Within DFT-r2SCAN, a-Ta₂N (spin polarization off, neighbour list from summed covalent radii with a 0.45 Å margin) (remark: a learned potential made the glass) is found to have a N_N-Ta (mean number of Ta around N) of 5.60, a N_Ta-N (mean number of N around Ta) of 2.80 and a mean number of like neighbours per Ta atom of 11.87.